Simulation summary

The (001) face of Sn6Fe4Y (I-42m, #121) (4.7 Å thick layer) was studied in HSE06 hybrid DFT, where its E_vac − E_F equals 4.4 eV.
The (001) face of iridium diboride (IrB2) (Pmmn, #59) (8.0 Å thick layer) was studied in MS-PBEl, where its E_vac − E_F equals 4.2 eV.
Within DFT (PBEsol), an As_S center (site 2 of 3) in a sheet of MoWS3Se (doped with 8.33% arsenic) (remark: doubtful) is found to have an E_vac − E_F of 5.5 eV.
The (100) face of ZnCo2Sc2 (Immm, #71) (7.9 Å thick layer) was studied in r2SCAN meta-GGA, where its E_vac − E_F equals 3.9 eV.
Within r2SCAN meta-GGA, the (11-20) face of In2Mg2Sr2Ba (R-3m, #166) (13.0 Å thick layer) is found to have an E_vac − E_F of 3.1 eV.
Within HSE03, the (110) face of Ni5Ir4 (I4/mmm, #139) (5.5 Å thick layer) is found to have an E_vac − E_F of 5.1 eV.
The (10-10) surface of Sc2MnRh3 (P-3m1) (11.5 Å film) was studied in r2SCAN meta-GGA, where its E_vac − E_F equals 3.6 eV.
The (0001) surface of IrAl3 (P63/mmc) (15.5 Å film) was studied in r2SCAN meta-GGA, where its E_vac − E_F equals 3.7 eV.
Within DFT (PBEsol), the (100) face of AuNiBaP (P4/nmm, #129) (7.7 Å thick layer) is found to have an E_vac − E_F of 3.5 eV.
Within r2SCAN+D3(BJ), the (001) face of Ag5Pd4 (I4/mmm, #139) (6.0 Å thick layer) (remark: doubtful: the k-mesh, or the interpolation on it, may be too coarse) is found to have an E_vac − E_F of 4.7 eV.
The (110) face of CoMn4Ti5 (P4/mmm, #123) (4.2 Å thick layer) was studied in r2SCAN+rVV10 (remark: doubtful), where its E_vac − E_F equals 4.3 eV.
Within HSE06 hybrid DFT, the (010) face of Zn4Au3Mg (C2/m, #12) (5.5 Å thick layer) is found to have an E_vac − E_F of 4.2 eV.